Computed values

According to r2SCAN meta-GGA, MgHfCuZn in Imm2 has a density of states within about 0.4 eV of the Fermi level of 0.344 states/eV per atom.

According to HSE06 hybrid DFT, Mg3ZnY2Si4 in Fmmm has a density of states within about 0.4 eV of the Fermi level of 0.251 states/eV per atom, a shear modulus (Hill average) of 44.97 GPa, a Young's modulus (Hill average) of 113.0 GPa, a highest zone-centre vibration of the computed cell of 488.2 cm⁻¹, a Poisson's ratio (Hill average) of 0.256 and a longitudinal speed of sound in a polycrystal of 6.121 km/s.

According to HSE06+D3(BJ), Zr2PSeS in P2/m has a density of states within about 0.4 eV of the Fermi level of 0.252 states/eV per atom, a shear modulus (Hill average) of 42.70 GPa, a Young's modulus (Hill average) of 104.8 GPa, a highest zone-centre vibration of the computed cell of 411.9 cm⁻¹, an energy of mixing from Zr2PS2 and Zr2PSe2 in the R-3m structure of 0.905 meV/atom and a Poisson's ratio (Hill average) of 0.227.

At the DFT (PBEsol) level, NiSi2 in Cmce shows a density of states within about 0.4 eV of the Fermi level of 0.308 states/eV per atom.

At the PBEsol+SOC level, Ta2CrCo3 in R-3m shows a density of states within about 0.4 eV of the Fermi level of 1.272 states/eV per atom.

At the M06-SX level, Sc3SnC in Pm-3m shows a density of states within about 0.4 eV of the Fermi level of 0.347 states/eV per atom.

According to rev-vdW-DF2, Sr2PdPtSb2 in Pc (using the Sr2PdPtAs2 cell parameters) has a density of states within about 0.4 eV of the Fermi level of 0.399 states/eV per atom.

At the LDA (VWN) level, Ni3PdGa8 in Pm-3m (remark: doubtful) shows a density of states within about 0.4 eV of the Fermi level of 0.360 states/eV per atom.